DFT results

LAK on r2SCAN geometries predicts that an O atom (bonded to 1 In, 1 Ga and 2 Zn; 2.65 Å from the defect) at an O vacancy (charge 0; the missing O was bonded to 2 In, 1 Ga and 1 Zn; nearest metals Ga at 2.0 Å, Zn at 2.5 Å, In at 2.6 Å, In at 2.9 Å and Zn at 3.3 Å) in amorphous InGaZnO4 of low density (4.75 g/cm³) (remark: such values missed their lab check; a learned potential made the glass) has a ¹⁷O NMR quadrupolar coupling parameter C_Q of -2.21 MHz.